First-principles data

Crystal & Case & Functional & Remark & Result \\
\hline
O interstitial near the o-Hf$_{0.5}$Zr$_{0.5}$O$_2$(100)/a-SiO$_2$ interface & 0.4 Å into the orthorhombic Hf0.5Zr0.5O2 from interface 2, bonded to 1 Hf + 1 Si + 1 Zr at charge +2, bonded to 1 Hf + 1 Si + 1 Zr at charge -2 & TASK & one site in one model; its rebonding leaves an atom further out short of a bond; the defect moves or rebonds away from this site; its depth differs with its charge; the same calculation in HSE06 missed its lab check & defect charge transition energy (+2/+1) above the valence band edge of orthorhombic Hf$_{0.5}$Zr$_{0.5}$O$_2$ 0.28 eV \\
interstitial H near the interface of orthorhombic Hf0.5Zr0.5O2(100) on amorphous Al2O3 & 2.1 Å into the amorphous Al2O3 from interface 2, bonded to 1 O at charge +1, bonded to 1 Al at charge -1 & DFT-HSE06 & one site in one model; one charge is only metastable; this method missed its lab check & defect charge transition energy (+1/0) above the valence band edge of orthorhombic Hf$_{0.5}$Zr$_{0.5}$O$_2$ 5.74 eV; (+1/0) thermodynamic charge transition level referenced to the conduction-band minimum of orthorhombic Hf$_{0.5}$Zr$_{0.5}$O$_2$, positive downward -0.17 eV; thermodynamic charge-state transition energy (+1/0) measured from the valence band top of amorphous Al$_2$O$_3$ 5.34 eV; trap depth below the conduction band of amorphous Al$_2$O$_3$, +1/0 transition 0.10 eV \\